Calculated properties

Compound & System & Functional & Remark & Base-10 logarithm of the per-site net rate in s⁻¹ at 150 °C, assuming no competing reactions & Base-10 logarithm of the per-site net rate in s⁻¹ at 250 °C, assuming no competing reactions & Base-10 logarithm of the per-site net rate in s⁻¹ at 350 °C, assuming no competing reactions \\
\hline
methylated a-SiO₂ (SiOCH model) with 2.8 Si-CH₃ and 1.4 OH per nm² & reaction [C8H18O3P]* + Ru(tmm)(CO)3 → [C8H18O3P]Ru(tmm)(CO)2* + CO (Ru(tmm)(CO)3 = tricarbonyl(trimethylenemethane)ruthenium) at a full inhibitor layer of octylphosphonic acid (bound by OctPO3H2 + OH* → PC8H18O3* + H2O; 0.7 per nm²), 1.45 nm² cell, gas at 10 Pa & transition-state theory on optB88-vdW//r2SCAN+rVV10 & not checked against measurements; an unconfirmed saddle; one patch of a glass that a learned potential made; the separated products may be too high; the slab may have a lower form; with estimated vibrations & -15.1 & -12.3 & -10.4 \\